Calculated properties

* MnNi5Si (space group P4/mmm, no. 123): r2SCAN meta-GGA site-projected magnetic moment of Mn 3.58 μ_B, site-projected magnetic moment of Si -0.05 μ_B
* Ag3ZnGaAl (space group P21/m): r2SCAN meta-GGA ratio of absorption cross-section to particle volume for a small sphere suspended in water at wavelengths of 400 to 700 nm 10 μm²/μm³, ratio of absorption cross-section to particle volume for a small sphere suspended in water at wavelengths of 700 to 1350 nm 1.8 μm²/μm³
* Tl5NpS4 (space group C2/m, no. 12): r2SCAN+rVV10 worst-axis ρ0λ 480 ×10⁻¹⁶ Ω m², transport spin polarization Pt 25 %
* Ag3AsSe4 (space group I-42m): r2SCAN+rVV10 mean Bader charge on silver atoms 0.34 e, mean Bader charge on arsenic atoms 0.65 e, mean Bader charge on selenium atoms -0.42 e
* Sc3NiSn2 (space group Pnma): r2SCAN meta-GGA mean Sc Bader volume 13.2 Å3, mean Ni Bader volume 18.7 Å3, mean Sn Bader volume 34.3 Å3
* LaSc4S6 (space group Cmcm): r2SCAN meta-GGA wavelength of the reflectance dip 540 nm, reflectivity at the dip 8 %
* U2N3 (space group Ia-3): r2SCAN meta-GGA magnetization 0.45 T, spin polarisation at the Fermi level 100 %
* ScPd9Te2 (space group P4/mmm): r2SCAN meta-GGA mean Sc Bader volume 9.9 Å3, mean Pd Bader volume 16.5 Å3, mean Te Bader volume 19.3 Å3
* Cs2HgF (space group C2/m, no. 12): r2SCAN+rVV10 enthalpy of formation -1.53 eV per atom
* EuGe(BO3)2 (space group R-3, no. 148): r2SCAN meta-GGA principal EFG component Vzz at the Eu site -14.3 ×10²¹ V/m², η of the EFG at Eu 0.00, unsigned quadrupole coupling constant (QCC) of Eu 311 MHz, highest-frequency Eu NQR line 93.4 MHz, principal EFG component Vzz at the Ge site 0.73 ×10²¹ V/m², η of the EFG at Ge 0.00
* LaFeAl (space group C2/m, no. 12): r2SCAN meta-GGA dNN(Fe–Fe) 2.46 Å, NN Fe–Al separation 2.52 Å, NN La–Fe separation 2.78 Å
* wolframite-type NiMoO4 (space group P2/c): r2SCAN+U me*[001] 1.8 m_0, me* along b 2.0 m_0, electron effective mass along [100] 4.4 m_0